First-principles data

When VCo5 (Cmmm) is calculated with r2SCAN (remark: doubtful), the near-Fermi-level density of states (DOS, window half-width ≈ 0.2 eV) is 0.843 states/eV per atom, the spin polarisation of the electronic states near the Fermi level is -62.75 % and the largest single-site spin moment (m_max) is 1.710 Bohr magnetons.

When a neutral missing Nb atom in NbNiSi (Imma, no. 74) (36-atom cell, from the pure elements) is calculated with BEEF-vdW (remark: doubtful: it includes the strain energy of another functional's geometry), the formation energy is 2.93 eV.

We ran PET-OMAD-S (machine-learned potential) on a neutral Sb interstitial in In5GaP4Sb2 (Cm, no. 8) (36-atom cell, from the pure elements) and found that its formation energy is 2.07 eV.

We ran PBEsol on the (100) facet of Ba2MgS2I2 (I4/mmm, no. 139) (12.4 Å film) and found that its ionization energy is 4.42 eV.

When As substituting for S (next to 2 Cd and 2 Zn) in CdZn2S3 (P31m, no. 157) (1 in 18) is calculated with HSE06, the computed width of the largest electronic gap close to E_F is 1.470 eV, the net magnetic moment of the simulation cell (spin only) is 1 Bohr magnetons and the largest single-site spin moment (m_max) is 0.314 Bohr magnetons.

When a neutral Al-on-Pt antisite defect in Ba2Pt6AlP (R-3m, no. 166) (30-atom cell, from the pure elements) is calculated with PBEsol, the formation energy is 0.21 eV.

When the (100) facet of Fe2PtNi (I4/mmm, no. 139) (5.5 Å film) is calculated with r²SCAN+rVV10, the near-Fermi-level density of states (DOS, window half-width ≈ 0.2 eV) is 0.907 states/eV per atom, the spin polarisation of the electronic states near the Fermi level is -66.37 % and the largest single-site spin moment (m_max) is 3.366 Bohr magnetons.

We ran PET-MAD-S 1.6 (machine-learned potential) on the (100) facet of HfWS4 (P21, no. 4) (16.9 Å film) and found that its surface energy per unit area is 0.72 J/m^2.

We ran PBEsol on the (110) facet of TiRu3RhAl3 (P4mm, no. 99) (8.5 Å film) and found that its work function Φ is 4.71 eV.

We ran PBEsol on Na2TlPO4 (I-42m, no. 121) and found that its mean electronic dielectric constant ε_∞ is 3.433, its long-wavelength index of refraction (isotropic average) is 1.853 and its birefringence (n_e − n_o) is 0.015.

When WIr8 (I4/mmm, no. 139) is calculated with HSE06 (remark: doubtful: it includes the strain energy of another functional's geometry), the E_form is -0.20 eV/atom.

When MgCu5O8 (I-4m2, no. 119) is calculated with PBEsol (remark: not the ground state), the lattice parameter a is 5.840 Å and the unit-cell edge length c is 8.256 Å.

We ran PBEsol on Zn substituting for Au (site 2 of 5) in PtAu15 (P-6m2, no. 187) (6.67% Zn) and found that its near-Fermi-level density of states (DOS, window half-width ≈ 0.4 eV) is 0.321 states/eV per atom.

We ran PBEsol on the (001) facet of Ti5Ru6Al (Immm, no. 71) (12.9 Å film) and found that its near-Fermi-level density of states (DOS, window half-width ≈ 0.2 eV) is 0.537 states/eV per atom.

We ran vdW-DF3-opt2 on a neutral H interstitial defect in Y8Sn5Bi (I-4, no. 82) (28-atom cell, from the pure elements) (remark: doubtful: it includes the strain energy of another functional's geometry) and found that its formation energy is -0.43 eV.

We ran EAM (force field) on Ag5Al (Cmmm, no. 65) and found that its average volume per atom is 16.9 Å^3/atom.

When the (10-10) facet of V3Mo2Cr4 (P-3m1, no. 164) (3.6 Å film) is calculated with HSE06, the work function Φ is 4.04 eV.

We ran r2SCAN on the (11-20) facet of HgP2 (P63/mmc, no. 194) (9.9 Å film) (remark: doubtful: it includes the strain energy of another functional's geometry) and found that its surface energy per unit area is 0.54 J/m^2.

We ran r2SCAN on the (001) facet of Hf2Ti2N3 (C2/m, no. 12) (5.1 Å film) and found that its near-Fermi-level density of states (DOS, window half-width ≈ 0.2 eV) is 0.748 states/eV per atom.

When IrWO5 (Amm2, no. 38) is calculated with PET-MAD-S 1.6 (machine-learned potential), the VRH shear modulus G is 87.83 GPa, the E_Hill is 231.1 GPa and the Poisson's ratio (Voigt–Reuss–Hill average) is 0.316.

We ran HSE06 on NbWPtAl3 (R3m, no. 160) and found that its VRH shear modulus G is 129.0 GPa, its E_Hill is 318.3 GPa, its energy relative to the composition-weighted average of W2PtAl3 and Nb2PtAl3 in their R-3m forms is -39.25 meV atom⁻¹, its Poisson's ratio (Voigt–Reuss–Hill average) is 0.234, its polycrystalline P-wave velocity is 6.035 km/s and its transverse elastic wave velocity in the polycrystal is 3.557 km/s.

When Sr4SiGeO8 (F222) is calculated with r2SCAN, the energy relative to the composition-weighted average of Sr2GeO4 and Sr2SiO4 in their Fddd forms is 3.596 meV atom⁻¹.

We ran r2SCAN on the (10-10) surface of BaNiGa2 (R-3m) (6.0 Å film) and found that its surface energy per unit area is 1.01 J/m^2.

When the (100) facet of Tl2HgSnTe4 (I-42m, no. 121) (8.4 Å film) is calculated with r2SCAN, the ionization energy is 5.51 eV.

When the (110) facet of Mn3Co (Fm-3m, no. 225) (7.9 Å film) is calculated with PBEsol (remark: doubtful), the near-Fermi-level density of states (DOS, window half-width ≈ 0.2 eV) is 0.904 states/eV per atom, the spin polarisation of the electronic states near the Fermi level is 16.90 % and the largest single-site spin moment (m_max) is 3.124 Bohr magnetons.

When Sc2FeSi2 (C2/m, no. 12) is calculated with HSE06 (remark: doubtful: it includes the strain energy of another functional's geometry), the E_form is -0.58 eV/atom.

We ran r2SCAN on a neutral Ti-on-Zn antisite defect in CsCl-type TiZn (32-atom cell) and found that its mean radial shift ⟨Δr⟩ of the defect's first neighbours (negative if inward) is 0.037 Å and its largest host-atom relaxation distance is 0.064 Å.

We ran PET-OMat-S (machine-learned potential) on a neutral missing Te atom (next to 5 Pb and 1 Sr) in SrPb3Te4 (Cmmm, no. 65) (32-atom cell, from the pure elements) and found that its formation energy is 2.18 eV.

We ran HSE03 on the (010) facet of La2PtSi2 (C2/m, no. 12) (8.6 Å film) and found that its near-Fermi-level density of states (DOS, window half-width ≈ 0.2 eV) is 0.566 states/eV per atom.

We ran optB88-vdW on a neutral B interstitial defect in SrMg8Ir4 (I4/mmm, no. 139) (52-atom cell, from the pure elements) (remark: doubtful: it includes the strain energy of another functional's geometry) and found that its formation energy is 0.57 eV.

We ran PBE0 on Sr5SnS6 (C2/m, no. 12) and found that its computed E_g is 3.49 eV.

We ran HSE06 on the (110) facet of Ti3FeIr2 (P4/mmm, no. 123) (10.3 Å film) and found that its computed E_g is 0.00 eV.